Calculated properties

compound, symmetry, theory, result
YAu4Sn2, R-3m, r²SCAN, NN Au–Sn separation 2.74 Å; NN Y–Au separation 3.06 Å
La2Zn2Ga, C2/m, r²SCAN, NN Zn–Ga separation 2.59 Å; distance between nearest zinc atoms 2.60 Å; distance between nearest lanthanum atoms 3.15 Å; NN La–Zn separation 3.18 Å
Li3Rh2Al4, P-3m1, r²SCAN, NN Li–Al separation 2.54 Å; distance between nearest lithium atoms 2.55 Å; NN Rh–Al separation 2.56 Å
MoPd2Ge3, Pmc21, r²SCAN, NN Pd–Ge separation 2.47 Å; NN Mo–Ge separation 2.57 Å
SrTaRuAs2, I-4m2, r²SCAN, NN Ru–As separation 2.57 Å; NN Ta–As separation 2.57 Å; NN Sr–As separation 3.29 Å
Sr2Au3Al4Ge, P-4m2, r²SCAN, NN Au–Al separation 2.55 Å; NN Al–Ge separation 2.64 Å; NN Sr–Al separation 3.39 Å
Mn2PtAl, I-4m2, r²SCAN, NN Mn–Al separation 2.70 Å; distance between nearest manganese atoms 2.70 Å; NN Mn–Pt separation 2.70 Å
Na2Pb3CeSe6, C2/m, r²SCAN+rVV10, NN Ce–Se separation 2.85 Å; NN Na–Se separation 2.99 Å; NN Pb–Se separation 2.99 Å
Zr3Ni4Ge2Si2, Immm, r²SCAN, NN Ni–Si separation 2.36 Å; NN Ni–Ge separation 2.42 Å; NN Zr–Ge separation 2.73 Å; NN Zr–Ni separation 2.75 Å
C10H11CoNO8, P21, r²SCAN+rVV10, NN H–O separation 0.97 Å; NN N–H separation 1.02 Å; NN H–C separation 1.08 Å; NN C–O separation 1.24 Å; distance between nearest carbon atoms 1.39 Å; NN Co–O separation 1.99 Å
Ca3Pd3Al8, C2/m, r²SCAN, NN Pd–Al separation 2.54 Å; NN Ca–Al separation 2.98 Å
Hf2TaFe3, P4/mmm, r²SCAN, NN Ta–Fe separation 2.64 Å; NN Hf–Fe separation 2.70 Å
BaPd4P2, Cmmm, r²SCAN, NN Pd–P separation 2.33 Å; NN Ba–P separation 3.48 Å
Na2Ce2CrS6, C2/m, r²SCAN, NN Cr–S separation 2.46 Å; NN Ce–S separation 2.76 Å; NN Na–S separation 2.86 Å
CuRh3O6, Cmmm, r²SCAN+U, NN Rh–O separation 1.89 Å; NN Cu–O separation 2.06 Å
C17H16ClN3O2, P-1, r²SCAN+rVV10, NN C–Cl separation 1.74 Å